First-principles data

GaN, (Ca(Ga) + H(i)) complex, charge +1, spin 1/2, about C1 symmetry, nucleus: Ca with 4 N at 2.20 to 2.28 Å, part of the defect, 2.28 Å from the atom with the most spin
functional: HSE06
remark: the isotropic part lacks core polarization
smallest principal ⁴³Ca hyperfine interaction constant by absolute value: -14.2 MHz
intermediate-magnitude principal value of the ⁴³Ca hyperfine tensor: -14.3 MHz
principal ⁴³Ca hyperfine coupling largest in magnitude: -30.7 MHz